C₁₈H₃₀N₈NiO₁₀ (space group P-1, No. 2) by r²SCAN+rVV10 shifted to the HSE06 gap → n(589 nm) at 14° from c 1.53, real part of the refractive index at 589 nm with the electric field 16° off the b axis 1.77, refractive index n at 29° from [100] (λ = 589 nm) 2.10